[LDA] (La, Al) co-substituted perovskite CaTiO₃ (4 La on Ca sites and 4 Al on Ti sites per 8 formula units), one SQS supercell relaxed to zero stress, P1 symmetry, pseudocubic a ≤ b ≤ c (remark: not checked against measurements; the perovskite cell's tilts and polarity may come from its cation order; includes local shifts around the defects): mean Ti polar displacement ⟨ua⟩ = 0.000 Å, mean Ti polar displacement ⟨ub⟩ = 0.024 Å, mean polar off-centring of titanium along the c axis = 0.018 Å, ionic polarisation using formal charges = 0.8 μC/cm2
[r²SCAN+rVV10] rutile TiO2 with 2 Al for Ti and 1 Mo for Ti in 8 formula units, lowest arrangement found, stress-free, space group Imm2, the ideal rutile cell's axes a ≤ b (remark: not checked against measurements; undoped rutile TiO2 comes out much too soft; includes local shifts around the defects): mean Ti polar displacement ⟨ua⟩ = 0.014 Å, mean Ti polar displacement ⟨ub⟩ = 0.014 Å, mean polar off-centring of titanium along the c axis = 0.000 Å
[LDA] scandium-doped TiO₂ anatase (2 Sc in place of titanium and 1 vacant oxygen site in 8 formula units), lowest-energy configuration found, zero stress, space group P1, axes of the ideal anatase cell with a ≤ b (remark: not checked against measurements; the anatase cell is probably only metastable; the anatase cell is partly reconstructed; an anion lies between two sites, so this means little; includes local shifts around the defects): mean Ti polar displacement ⟨ua⟩ = 0.049 Å, mean Ti polar displacement ⟨ub⟩ = 0.005 Å, mean polar off-centring of titanium along the c axis = 0.050 Å, ionic polarisation using formal charges = 7.4 μC/cm2
[r²SCAN+rVV10] TiO₂:Y (rutile, 2 Y_Ti + 1 V_O in 8 f.u.), lowest-energy config. found, fully strained (101) epi film on SnO₂, SG P1, ideal rutile a, b, c axes (remark: not checked against measurements; undoped rutile TiO2 comes out much too soft; includes local shifts around the defects): mean Ti polar displacement ⟨ua⟩ = 0.082 Å, mean Ti polar displacement ⟨ub⟩ = 0.082 Å, mean polar off-centring of titanium along the c axis = 0.002 Å, ionic polarisation using formal charges = 10.3 μC/cm2
[PBEsol] (Zn, Ta) co-doped SrTiO₃ perovskite (1 Zn and 2 Ta on Ti sites per 8 f.u.), lowest-energy config. found, stress = 0, SG P1, pseudocubic a ≤ b ≤ c (remark: not checked against measurements; omits the quantum motion that keeps real SrTiO3 non-polar; includes local shifts around the defects): mean Ti polar displacement ⟨ua⟩ = 0.005 Å, mean Ti polar displacement ⟨ub⟩ = 0.012 Å, mean polar off-centring of titanium along the c axis = 0.096 Å
[LDA] rutile TiO2 with 2 Y for Ti and 1 O vacancy in 12 formula units, lowest arrangement found, stress-free, space group P1, the ideal rutile cell's axes a ≤ b (remark: not checked against measurements; the rutile cell can't hold a distortion that may lower it; functionals disagree on whether it's polar; undoped rutile TiO2 comes out much too soft; includes local shifts around the defects): mean Ti polar displacement ⟨ua⟩ = 0.035 Å, mean Ti polar displacement ⟨ub⟩ = 0.046 Å, mean polar off-centring of titanium along the c axis = 0.005 Å
[LDA] TiO₂ in the rutile structure with La on 1 of the Ti sites and F on 1 of the O sites in 16 formula units, most stable of the configurations tested, unstressed, monoclinic Cm, axes as in ideal rutile with a ≤ b (remark: not checked against measurements; the rutile cell is partly reconstructed; the rutile cell can't hold a distortion that may lower it; undoped rutile TiO2 comes out much too soft; includes local shifts around the defects): mean Ti polar displacement ⟨ua⟩ = 0.039 Å, mean Ti polar displacement ⟨ub⟩ = 0.012 Å, mean polar off-centring of titanium along the c axis = 0.000 Å
[PBEsol] TiO₂ in its rutile form, P1 film, (101) orientation, epitaxially clamped to MoO₂, axes of the rutile aristotype (remark: not checked against measurements; undoped rutile TiO2 comes out much too soft): mean Ti polar displacement ⟨ua⟩ = 0.001 Å, mean Ti polar displacement ⟨ub⟩ = 0.001 Å, mean polar off-centring of titanium along the c axis = 0.003 Å, ionic polarisation using formal charges = 0.7 μC/cm2
[r²SCAN+rVV10] lanthanum-doped TiO₂ anatase (2 La in place of titanium and 1 vacant oxygen site in 16 formula units), lowest-energy configuration found, zero stress, space group P1, axes of the ideal anatase cell with a ≤ b (remark: not checked against measurements; the anatase cell is partly reconstructed; an anion lies between two sites, so this means little; functionals give different space groups; includes local shifts around the defects): mean Ti polar displacement ⟨ua⟩ = 0.004 Å, mean Ti polar displacement ⟨ub⟩ = 0.018 Å, mean polar off-centring of titanium along the c axis = 0.037 Å
[r²SCAN+rVV10] Al-doped SrTiO₃ perovskite with 1 Al on Ti sites and 1 interstitial hydrogen per 4 f.u., lowest-energy config. found, stress = 0, SG P1, pseudocubic a ≤ b ≤ c (remark: not checked against measurements; omits the quantum motion that keeps real SrTiO3 non-polar; includes local shifts around the defects): mean Ti polar displacement ⟨ua⟩ = 0.051 Å, mean Ti polar displacement ⟨ub⟩ = 0.012 Å, mean polar off-centring of titanium along the c axis = 0.114 Å
[PBEsol] SrTiO₃ (perovskite, 4 f.u.) with In-for-Ti substitution (×2) and O vacancy (×1), zero-stress geometry with Cm symmetry, lowest-energy atomic arrangement found, axes chosen so that apc ≤ bpc ≤ cpc (remark: not checked against measurements; omits the quantum motion that keeps real SrTiO3 non-polar; includes local shifts around the defects): mean Ti polar displacement ⟨ua⟩ = 0.000 Å, mean Ti polar displacement ⟨ub⟩ = 0.125 Å, mean polar off-centring of titanium along the c axis = 0.221 Å, ionic polarisation using formal charges = 26.1 μC/cm2
[r²SCAN+rVV10] TiO₂:Al (rutile, 2 Al_Ti + 1 V_O in 8 f.u.), lowest-energy config. found, (110) film strained to match SnO₂, s.g. P1, ideal rutile axes a ≤ b (remark: not checked against measurements; undoped rutile TiO2 comes out much too soft; includes local shifts around the defects): mean Ti polar displacement ⟨ua⟩ = 0.004 Å, mean Ti polar displacement ⟨ub⟩ = 0.027 Å, mean polar off-centring of titanium along the c axis = 0.089 Å